DFT results

Crystal, Case, Functional, Remark, ¹⁷O quadrupolar coupling constant C_Q [MHz], ηQ
InGaZnO4 quenched into the amorphous state at 270 K ps⁻¹, "O atom (neighbours Ga at 1.86 Å (which has 4 O), In at 2.08 Å (5 O), Zn at 2.24 Å (6 O), In at 2.30 Å (4 O); 3.53 Å from the defect) at an O vacancy holding one H (charge -1; as H on metal; the missing O was bonded to 2 In, 1 Ga and 1 Zn; nearest metals In at 1.9 Å, Ga at 1.9 Å, Zn at 2.0 Å, In at 2.7 Å and Ga at 3.6 Å)", HSE06 on r2SCAN geometries, "such values missed their lab check; a learned potential made the glass; it may ionize in a larger cell; metals trap two of the electrons, and in HSE06 such forms are almost never as stable as charge +1", -3.26, 0.37